Simulation summary

Task: estimate the r²SCAN result for Ge4SnSiN8 (R3m) (remark: doubtful: it includes the strain energy of another functional's geometry).
Answer: Ge2SiN4–Ge2SnN4 mixing energy (R3m endmembers as reference) 52.02 meV atom⁻¹